First-principles data

| compound | space group | functional | result | experimental value |
|---|---|---|---|---|
| Zn$_{4}$Ga$_{3}$B$_{3}$O$_{13}$ | P$\bar{4}$3n | DFT-r2SCAN | density ρ 4.67 g cm⁻³; cohesive energy 5.06 eV/atom | - |
| LiRhBi | P6$_{3}$/mmc | DFT-r2SCAN | density ρ 9.75 g cm⁻³; energy relative to competing phases 112 meV/atom; cohesive energy 3.40 eV/atom; electronic DOS g(E$_{F}$) 0.47 per eV per atom | - |
| In$_{3}$As$_{2}$P | Cmc2$_{1}$ | r2SCAN+rVV10 | density ρ 5.35 g cm⁻³; energy relative to competing phases 8 meV/atom; cohesive energy 3.28 eV/atom | - |
| AgAlS$_{2}$ | P3m1 | r2SCAN+rVV10 | density ρ 4.56 g cm⁻³; cohesive energy 4.11 eV/atom | AgAlS2 (chalcopyrite, I-42d): density = 3.94 g/cm³ |
| ScHf$_{7}$Os$_{8}$ | I4/mmm | DFT-r2SCAN | density ρ 17.20 g cm⁻³; energy relative to competing phases -4 meV/atom; cohesive energy 7.85 eV/atom; electronic DOS g(E$_{F}$) 0.15 per eV per atom | - |
| Ra2CuO3 | Cmcm | r2SCAN+U | density ρ 8.50 g cm⁻³; energy relative to competing phases 73 meV/atom | - |
| Ag2HgZn2 | P4/mbm | r2SCAN+rVV10 | density ρ 10.84 g cm⁻³; energy relative to competing phases 75 meV/atom; cohesive energy 2.06 eV/atom; electronic DOS g(E$_{F}$) 0.18 per eV per atom | - |
| CsDyBi$_{2}$Se$_{5}$ | Pnma | r2SCAN+rVV10 | density ρ 6.50 g cm⁻³; energy relative to competing phases 2 meV/atom | - |
| RbInTe$_{2}$ | I4/mcm | rev-vdW-DF2 | density ρ 5.24 g cm⁻³; energy relative to competing phases -75 meV/atom | - |
| Y2AgSi3 | P-6m2 | DFT-r2SCAN | density ρ 5.14 g cm⁻³; energy relative to competing phases 62 meV/atom; cohesive energy 4.78 eV/atom; electronic DOS g(E$_{F}$) 0.44 per eV per atom | - |
| Sr$_{2}$TiVO$_{6}$ | I4/mmm | r2SCAN+U | density ρ 5.24 g cm⁻³; energy relative to competing phases 7 meV/atom | - |
| SrZn$_{2}$Al$_{2}$Ge$_{2}$ | R$\bar{3}$m | DFT-r2SCAN | density ρ 4.73 g cm⁻³; cohesive energy 3.00 eV/atom; electronic DOS g(E$_{F}$) 0.216 per eV per atom | - |